First-principles data

formula  space group  case  functional  remark  result
hexagonal BaAl(BO3)F2  P-62c, hexagonal  Si-for-Al substitution  HSE06 hybrid DFT  -  (+1/-1) transition level above the valence band 6.42 eV; (+1/-1) transition level below the conduction band 1.89 eV
low quartz (SiO2)  -  F–C defect pair (F_i–C_Si)  r2SCAN meta-GGA  C_Si–F_i(0) can rearrange into a lower defect; C_Si–F_i can rearrange into a lower defect; F_i can rearrange into a lower defect  E_b (positive if bound) for (C_Si–F_i)⁰ from C_Si⁰ + F_i⁰ 0.99 eV
tetragonal In2AsP  I-42d, tetragonal  P self-interstitial  r2SCAN+rVV10 with HSE06 band edges  -  ZPL energy for hole capture by the 0 charge state 0.69 eV; reorganization energy for hole capture by the q = 0 defect 0.57 eV
monoclinic CrNbS5  P21/m, monoclinic  (101)-oriented surface, terminated by S over S, S and S  r2SCAN+rVV10  -  specific surface energy 0.36 J m⁻²